the chalcopyrite copper gallium diselenide(110) surface (5.9 Å film) was studied in DFT-LDA, where its electron affinity (EA) equals 4.95 eV. Experimentally, CuGaSe2 (I-42d) has an electron affinity of 4 eV.

CaCdSn2O6 (space group R3) was studied in DFT (PBEsol), where its average electron effective mass equals 0.23 m_0.

monoclinic NaLi₂N₃C₃O₃ (space group Cm, #8) was studied in DFT (PBE), where its average electron effective mass equals 0.68 m_0.

orthorhombic Si₂CGe (space group Pmn2₁, #31) was studied in SevenNet-0 (machine-learned potential), where its mean atomic volume equals 15.6 Å³/atom.

SnTiS4 (space group P-3m1) was studied in DFT-LDA, where its calculated energy separation between the highest filled and lowest empty states equals 0.037 eV.

the rutile-type osmium dioxide(100) surface (8.9 Å film) was studied in DFT (PBEsol), where its density of states within about 0.2 eV of the Fermi energy equals 0.486 states/eV per atom.

Within r2SCAN meta-GGA, Ti2GeSi3 (space group C2) (remark: doubtful: it includes the strain energy of another functional's geometry) is found to have a ΔH_f of -0.48 eV/atom.

Within DFT (PBEsol), monoclinic ordered W₀.₅Mo₀.₅Si₂ (space group C2/m, #12) is found to have a separation of the closest pair of atoms of 2.586 angstrom.

A sheet of ScGe2SbS5 (space group P3m1) (1 layer) was studied in MS2, where its average electron effective mass equals 0.90 m_0.

Within DFT (PBEsol), a nickel substitutional (Ni_Fe) in alpha-iron (1 in 32) (remark: doubtful) is found to have a total magnetic moment per cell of 67.69 Bohr magnetons.

Within DFT (PBE), a germanium dopant on a phosphorus site (Ge_P) (next to 2 Cd and 2 Ta) in orthorhombic Cd₂GaTaP₄ (space group Pmm2, #25) (1 in 16) (remark: doubtful) is found to have a total magnetic moment per cell of 0.979 Bohr magnetons.

Within DFT (PBEsol), the orthorhombic ordered Sn₀.₂₅Si₀.₇₅(001) surface (space group Pmma, #51) (11.4 Å film, hydrogen-capped) is found to have a density of states within about 0.2 eV of the Fermi energy of 0.051 states/eV per atom and a surface energy γ relative to the bulk crystal and gas-phase H₂ of 0.692 J/m2.

A neutral vacant tin site (Va_Sn) in monoclinic SnGe₂N₄ (space group P2₁/m, #11) (28-atom cell, from the pure elements) was studied in SevenNet-l3i5 (machine-learned potential), where its formation energy E_f equals 7.97 eV.

monoclinic Nb₃Co₄Al₅ (space group Pm, #6) was studied in optB88-vdW, where its density of states within about 0.4 eV of the Fermi energy equals 0.855 states/eV per atom.

Within PBE+D3(BJ), a sheet of Sn4S7Se (space group Cm) (1 layer) (remark: doubtful) is found to have an average electron effective mass of 0.38 m_0.

the hexagonal ZrMoP₂(112̄0) surface (space group P6̄m2, #187) (6.6 Å film) was studied in DFT (PBEsol), where its specific surface energy equals 2.30 J/m2.

Within r2SCAN meta-GGA, the (101̄1) surface plane of boron subarsenide (B₆As) (9.7 Å film) is found to have an electron affinity (EA) of 5.29 eV.

Within DFT (PBEsol), the zincblende indium bismuthide(110) surface (9.5 Å film) is found to have a specific surface energy of 0.33 J/m2.

the tetragonal PdPb₂(101) surface (space group I4/mcm, #140) (4.4 Å film) was studied in DFT (PBEsol), where its specific surface energy equals 0.65 J/m2.

Within r2SCAN meta-GGA, the orthorhombic Ta₂VC₃(001) surface (space group Immm, #71) (9.2 Å film) is found to have an E_vac − E_F of 3.74 eV.

Within PBE+D3(BJ), a bismuth dopant on a tellurium site (Bi_Te) (site 3 of 3) in triclinic ordered Sb₂Se₁.₅Te₁.₅ (space group P1, #1) (1 in 9) is found to have a lattice parameter along the a axis of 4.142 angstrom, a unit-cell parameter b of 7.161 angstrom, a cell parameter along the c axis of 9.944 angstrom, an average nearest-neighbor distance at the 6-coordinate dopant site of 3.092 angstrom and an atomic volume change ΔΩ/Ω_0 of -0.659 %.

Within r2SCAN meta-GGA, the tetragonal PtNiAl₂(100) surface (space group I4/mmm, #139) (4.1 Å film) is found to have a specific surface energy of 1.60 J/m2.

A cobalt dopant on a tungsten site (Co_W) in tetragonal WMoCuAl₅ (space group P4/mmm, #123) (1 in 4) was studied in DFT (PBE), where its density of states within about 0.4 eV of the Fermi energy equals 0.228 states/eV per atom.

The (100) surface of monoclinic Y2O3 (space group C2/m) (4.5 Å film) was studied in PET-OMAD-S (machine-learned potential), where its specific surface energy equals 1.29 J/m2. Experimentally, Y2O3 (monoclinic, C2/m) has a mean surface energy of 2.78 J/m² (surface enthalpy).

Within DFT (PBEsol), the body-centered cubic tantalum(110) surface (9.3 Å film) is found to have a density of states within about 0.2 eV of the Fermi energy of 1.295 states/eV per atom.

tetragonal Co₂Cu (space group I4/mmm, #139) was studied in DFT (PBE), where its magnetic moment equals 1.07 μB per atom.

monoclinic Hf₆NbVN₈ (space group P2/m, #10) was studied in DFT (PBEsol), where its calculated energy band gap equals 0.00 eV.

monoclinic Ni₃Al₄ (space group C2/m, #12) was studied in RPBE (remark: doubtful: it includes the strain energy of another functional's geometry), where its ΔH_f equals -0.36 eV/atom.

Within DFT (PBE), a neutral Cd-on-In antisite in CdInGaO4 (space group Imma) (28-atom cell) is found to have an average outward displacement of the defect's nearest neighbors of 0.069 angstrom and a maximum displacement of a host atom from its unrelaxed position of 0.082 angstrom.

monoclinic CoNi₄Cu (space group Cm, #8) was studied in MACE-MPA-0 (machine-learned potential), where its ΔH_f equals 0.03 eV/atom.

the rocksalt yttrium antimonide(001) surface (space group Fm3̄m, #225) (18.6 Å film) was studied in DFT (PBE), where its calculated energy band gap equals 0.00 eV.

The neutral germanium self-interstitial (Geᵢ) in monoclinic ordered Ge₀.₆₂₅Si₀.₃₇₅ (space group Cm, #8) (32-atom cell) was studied in HSE06 hybrid DFT, where its calculated energy separation between the highest filled and lowest empty states equals 0.161 eV.